DFT results

We ran PET-OMat-S (machine-learned potential) on TiAl7 (Fm-3m) (+2% biaxial strain in the (001) plane) and found that its energy relative to the unstrained cell is 5.595 meV/atom and its mean in-plane stress, positive in tension is 2.491 GPa.
When WAu4 (I4/m) (+1% uniaxial strain along [100]) is calculated with r2SCAN, the energy relative to the unstrained cell is 0.303 meV/atom and the uniaxial stress, positive in tension is 0.628 GPa.
We ran PET-OMat-S (machine-learned potential) on tetragonal Sc4InN5 (I4/m) (+0.75% biaxial strain in the (001) plane) and found that its energy relative to the unstrained cell is 1.469 meV/atom and its mean in-plane stress, positive in tension is 2.617 GPa.
When HfSiO4 (I41/amd) (+0.5% uniaxial strain along [001]) is calculated with PBEsol, the energy relative to the unstrained cell is 0.312 meV/atom and the uniaxial stress, positive in tension is 1.965 GPa.